When WTiN [No. 129] is calculated with SevenNet-l3i5 (machine-learned potential), the formation energy is -1.0 eV per atom.
We ran HSE06 on Ni2PdSc3 [No. 123] and found that its computed band gap is 0.0 eV.
We ran HSE06 on Ba2Si3O8 [C2/m] (on the lattice of Sr2Si3O8) and found that its computed smallest direct gap is 5.886 eV.
We ran optB86b-vdW on HfV3Pb2C2 [P3m1] and found that its computed band gap is 0.0 eV.
We ran PBEsol on CdH2 [No. 136] and found that its volume is 11 Å³ per atom.
We ran r²SCAN on Zr2S [No. 194] and found that its volume is 20 Å³ per atom.
When C6Cl2N4S2 [P21/c] (at 6 GPa) is calculated with DD-RSH-CAM, the computed smallest direct gap is 2.430 eV.
When TiSnPb2O6 [No. 225] (+0.75% isotropic strain within the (001) plane) is calculated with SevenNet-l3i5 (machine-learned potential), the energy relative to the unstrained cell is 1.257 meV/atom and the mean in-plane stress, positive in tension is 1.994 GPa.